{"formula": "monoclinic (P21/c) HfO2 with Ca on 3.12% of the cation sites and compensating vacancies on 1.56% of the O sites", "case": "clamped to the polar phase's (111) plane at +2% biaxial strain, in its own lowest orientation, one quasi-random Hf31CaO63 cell", "xc": "r²SCAN+rVV10", "mean Born effective charge of Ca [e]": 2.59, "mean Born effective charge of Hf [e]": 5.13, "mean Born effective charge of O [e]": -2.56}
{"formula": "P42/nmc tetragonal Hf0.5Zr0.5O2, Ca on 3.12% of cation sites, compensating O vacancies on 1.56% of O sites", "case": "film constrained in plane to the (111) net of the polar phase, biaxially strained by -3%, own lowest-energy orientation, alloy modeled by one Zr16Hf15CaO63 SQS", "xc": "r²SCAN+rVV10", "remark": "the tetragonal cell is distorted, and is tetragonal only on average", "mean Born effective charge of Ca [e]": 2.54, "mean Born effective charge of Hf [e]": 5.06, "mean Born effective charge of Zr [e]": 5.19, "mean Born effective charge of O [e]": -2.56}
{"formula": "monoclinic (P21/c) ZrO2 with Ca on 3.12% of the cation sites and compensating vacancies on 1.56% of the O sites", "case": "clamped to the polar phase's (001) plane at +1% biaxial strain, in its own lowest orientation, one quasi-random Zr31CaO63 cell", "xc": "r²SCAN+rVV10", "mean Born effective charge of Ca [e]": 2.55, "mean Born effective charge of Zr [e]": 5.26, "mean Born effective charge of O [e]": -2.63}